According to r2SCAN meta-GGA, Ta3GdO9 (No. 11) has a mean Bader charge (Gd) of 2.24 e, a mean Bader charge (Ta) of 3.05 e and a mean Bader charge (O) of -1.26 e.

According to r2SCAN+U+rVV10, (VO)2F4·3H2O (No. 15) has a mean Bader charge (V) of 2.22 e, a mean Bader charge (O) of -1.08 e, a mean Bader charge (H) of 0.66 e and a mean Bader charge (F) of -0.75 e.

At the r2SCAN meta-GGA level, MgY5S6 (No. 12) shows a mean Bader charge (Y) of 1.72 e, a mean Bader charge (Mg) of 1.72 e and a mean Bader charge (S) of -1.72 e.

At the r2SCAN meta-GGA level, AcP3N6 (No. 72) shows a mean Bader charge (Ac) of 2.33 e, a mean Bader charge (P) of 3.44 e and a mean Bader charge (N) of -2.11 e.

According to r2SCAN meta-GGA, Fe3CoP4 (Pm) has a mean Bader charge (Fe) of 0.41 e, a mean Bader charge (Co) of 0.22 e and a mean Bader charge (P) of -0.36 e.

At the r2SCAN meta-GGA level, TaV2N (C2/m) shows a mean Bader charge (Ta) of 0.47 e, a mean Bader charge (V) of 0.66 e and a mean Bader charge (N) of -1.79 e.

According to r2SCAN meta-GGA, AuMgBa2 (No. 38) has a mean Bader charge (Ba) of 1.00 e, a mean Bader charge (Mg) of 0.12 e and a mean Bader charge (Au) of -2.11 e.

According to r2SCAN meta-GGA, Pd8Fe2Ti (No. 12) has a mean Bader charge (Ti) of 1.59 e, a mean Bader charge (Fe) of 0.77 e and a mean Bader charge (Pd) of -0.39 e.

At the r2SCAN meta-GGA level, CdRuLa4 (No. 216) shows a mean Bader charge (La) of 0.78 e, a mean Bader charge (Ru) of -1.93 e and a mean Bader charge (Cd) of -1.13 e.

At the r2SCAN meta-GGA level, HfNb2Re3 (P4/mmm) shows a mean Bader charge (Hf) of 1.49 e, a mean Bader charge (Nb) of 1.13 e and a mean Bader charge (Re) of -1.25 e.

According to r2SCAN+rVV10, BS2 (P21/c) has a mean Bader charge (B) of 1.76 e and a mean Bader charge (S) of -0.88 e.

According to r2SCAN meta-GGA, Cr3WB4 (No. 44) has a mean Bader charge (W) of 0.78 e, a mean Bader charge (Cr) of 0.86 e and a mean Bader charge (B) of -0.84 e.

At the r2SCAN meta-GGA level, Zn2OS (No. 122) shows a mean Bader charge (Zn) of 1.12 e, a mean Bader charge (O) of -1.27 e and a mean Bader charge (S) of -0.98 e.

At the r2SCAN meta-GGA level, In5LaSr4 (No. 123) shows a mean Bader charge (Sr) of 1.28 e, a mean Bader charge (La) of 1.20 e and a mean Bader charge (In) of -1.26 e.

According to r2SCAN+rVV10, C12H11ClN4O2 (No. 2) has a mean Bader charge (C) of 0.42 e, a mean Bader charge (H) of 0.09 e, a mean Bader charge (O) of -1.22 e, a mean Bader charge (N) of -0.84 e and a mean Bader charge (Cl) of -0.25 e.

According to r2SCAN meta-GGA, Al2Ru3Mn (No. 65) has a mean Bader charge (Mn) of 0.72 e, a mean Bader charge (Ru) of -1.59 e and a mean Bader charge (Al) of 2.03 e.

According to r2SCAN meta-GGA, PtZn5 (Cmmm) has a mean Bader charge (Pt) of -1.05 e and a mean Bader charge (Zn) of 0.21 e.

At the r2SCAN meta-GGA level, Pd2Sr3 (No. 127) shows a mean Bader charge (Sr) of 1.08 e and a mean Bader charge (Pd) of -1.62 e.

At the r2SCAN+rVV10 level, C28H22N4 (No. 2) shows a mean Bader charge (C) of 0.08 e, a mean Bader charge (H) of 0.05 e and a mean Bader charge (N) of -0.81 e.

According to r2SCAN meta-GGA, Zn4Pd8Ca (No. 139) has a mean Bader charge (Ca) of 1.43 e, a mean Bader charge (Pd) of -0.37 e and a mean Bader charge (Zn) of 0.38 e.

At the r2SCAN+U level, NiCrO4 (Cmcm) shows a mean Bader charge (Ni) of 1.44 e, a mean Bader charge (Cr) of 2.21 e and a mean Bader charge (O) of -0.91 e.

According to r2SCAN meta-GGA, Mg8Ni2Ir (C2/m) has a mean Bader charge (Mg) of 1.45 e, a mean Bader charge (Ni) of -3.41 e and a mean Bader charge (Ir) of -4.79 e.

According to r2SCAN meta-GGA, Ba2Pd (Pnma) has a mean Bader charge (Ba) of 0.94 e and a mean Bader charge (Pd) of -1.88 e.

At the r2SCAN+rVV10 level, C16H8F3I3N2 (Pc) shows a mean Bader charge (C) of 0.21 e, a mean Bader charge (H) of 0.08 e, a mean Bader charge (N) of -1.31 e, a mean Bader charge (I) of 0.26 e and a mean Bader charge (F) of -0.70 e.

At the r2SCAN+rVV10 level, C12H8Cl2N4Pd (P21/c) shows a mean Bader charge (Pd) of 0.79 e, a mean Bader charge (C) of 0.35 e, a mean Bader charge (N) of -1.25 e, a mean Bader charge (H) of 0.14 e and a mean Bader charge (Cl) of -0.57 e.

According to r2SCAN meta-GGA, ZnK2Si4O10 (No. 19) has a mean Bader charge (K) of 0.89 e, a mean Bader charge (Zn) of 1.34 e, a mean Bader charge (Si) of 3.33 e and a mean Bader charge (O) of -1.65 e.

According to r2SCAN meta-GGA, SrAgGa (P63/mmc) has a mean Bader charge (Sr) of 1.38 e, a mean Bader charge (Ag) of -0.90 e and a mean Bader charge (Ga) of -0.48 e.

At the r2SCAN meta-GGA level, SnZn5Sr2 (No. 63) shows a mean Bader charge (Sr) of 1.34 e, a mean Bader charge (Zn) of -0.32 e and a mean Bader charge (Sn) of -1.08 e.

According to r2SCAN+rVV10, Nb3S4 (P-3m1) has a mean Bader charge (Nb) of 1.41 e and a mean Bader charge (S) of -1.06 e.

According to r2SCAN meta-GGA, Ga5IrY (No. 123) has a mean Bader charge (Y) of 1.53 e, a mean Bader charge (Ir) of -1.47 e and a mean Bader charge (Ga) of -0.01 e.

According to r2SCAN meta-GGA, BiPd3Sr2 (No. 166) has a mean Bader charge (Sr) of 1.33 e, a mean Bader charge (Pd) of -0.76 e and a mean Bader charge (Bi) of -0.39 e.

At the r2SCAN+rVV10 level, C8H10Ag2N6O4S (No. 15) shows a mean Bader charge (Ag) of 0.64 e, a mean Bader charge (C) of 0.67 e, a mean Bader charge (O) of -1.42 e, a mean Bader charge (N) of -1.29 e, a mean Bader charge (H) of 0.27 e and a mean Bader charge (S) of 4.04 e.